Simulation summary

| compound | space group | case | theory | remark | result |
|---|---|---|---|---|---|
| Ba2Sr2SiGe | P-4m2 | - | r²SCAN | - | E_f -0.52 eV per atom |
| Ba2ScFeO6 | P4/mmm | ++− spin pattern | GGA-PBEsol | - | average nearest-neighbor distance ⟨dNN⟩ 2.088 angstrom |
| Pd7Li3 | C2/m | in the unit cell of Ni7Li3 | GGA-PBEsol | - | average nearest-neighbor distance ⟨dNN⟩ 2.269 angstrom; average Pd-site bond length (12 nearest neighbors) 2.492 angstrom |
| TaPt2 | Immm | - | r²SCAN | - | lattice parameter a 2.840 angstrom; b-axis length 3.918 angstrom; lattice parameter c 8.545 angstrom; volumetric mass density 19.95 g/cm3; average nearest-neighbor distance ⟨dNN⟩ 2.794 angstrom |
| SnMgS2 | I-42d | - | HSE | - | volume per atom 27.8 Å³ per atom |
| CoB2O4 | C2/c | spins parallel | DFT-LDA | - | largest on-site spin moment 2.547 μB |
| Ti2PdSb3 | P-4m2 | - | PET-OMat-S (machine-learned potential) | - | elastic constant C44 35.47 GPa; VRH Poisson's ratio 0.339; speed of sound (longitudinal, polycrystalline) 4.300 km s⁻¹; speed of sound (shear waves, polycrystal) 2.122 km s⁻¹; Debye temperature (elastic) 259.3 K |
| CsCl-type cobalt monosilicide | Pm-3m | +1% uniaxial strain parallel to [111] | PET-OMat-S (machine-learned potential) | - | E(ε) − E(0) 0.640 meV atom⁻¹; tension-positive uniaxial stress 1.911 GPa |
| InAl3P3Sb | Pmm2 | -1% uniaxial strain parallel to [001] | rev-vdW-DF2 | - | electron effective mass 0.22 mₑ |
| MgRh6Pt | C2/m | - | GGA-PBEsol | - | D(E) averaged from about 0.2 eV below to about 0.2 eV above EF 1.176 states/eV per atom |
| ScCo2TaO6 | R3 | - | MGGAC | - | largest on-site spin moment 2.514 μB |
| CuNCO | P21/m | biaxial ε∥ = -1.5%, (001) plane | DFT-LDA | - | calculated Eg^dir 3.064 eV |
| GeBiSbTe4 | Cm | -2.4% biaxial strain in the (100) plane | r2SCAN+rVV10 | - | E(ε) − E(0) 9.771 meV atom⁻¹; average in-plane normal stress (+ tensile, − compressive) -2.045 GPa |
| HfTaV2O6 | R3 | at 15 GPa | GGA-PBEsol | - | D(E) averaged from about 0.2 eV below to about 0.2 eV above EF 0.357 states/eV per atom; spin polarization P close to the Fermi level 81.45 %; largest on-site spin moment 1.865 μB |
| GaGeS3 | P-31m | - | r2SCAN+D3(BJ) | - | calculated Eg^dir 2.101 eV |
| Nb3Ru4In | R-3m | - | PET-MAD-S 1.6 (machine-learned potential) | - | elastic constant C44 20.48 GPa; VRH Poisson's ratio 0.429; speed of sound (longitudinal, polycrystalline) 4.605 km s⁻¹; speed of sound (shear waves, polycrystal) 1.621 km s⁻¹; Debye temperature (elastic) 217.1 K |
| cadmium diphosphide | Pna21 | biaxial ε∥ = -1%, (100) plane | r²SCAN | - | electron effective mass 0.50 mₑ |
| caesium hydride | Pm-3m | - | vdW-DF-C09 | - | hole effective mass (harmonic mean over directions) 0.422 mₑ |
| PdPtB | P2/m | - | r2SCAN+rVV10 | doubtful: it includes the strain energy of another functional's geometry | total energy with respect to the Pmn21-ordered phase -10.64 meV atom⁻¹ |
| W6Cu7 | R-3m | - | EAM (force field) | - | elastic constant C44 66.55 GPa; VRH Poisson's ratio 0.322; speed of sound (longitudinal, polycrystalline) 4.754 km s⁻¹; speed of sound (shear waves, polycrystal) 2.434 km s⁻¹; Debye temperature (elastic) 338.3 K |
| Al3Se3S | R-3m | - | GGA-PBEsol | - | frequency of the lowest Γ-point optical mode (negative values denote imaginary frequencies) 80.73 cm⁻¹ |
| PdPb3P4 | I-42m | - | SevenNet-l3i5 (machine-learned potential) | without LO-TO splitting | highest Γ-point phonon frequency 272 cm⁻¹ |
| Cs2CrF4 | I4/mmm | - | HSE | not the ground state | calculated band gap 3.33 eV |
| Ca3SeTe2 | P-3m1 | in the unit cell of Ca3STe2 | HSE | - | average nearest-neighbor distance ⟨dNN⟩ 3.055 angstrom; average Se-site bond length (6 nearest neighbors) 2.991 angstrom |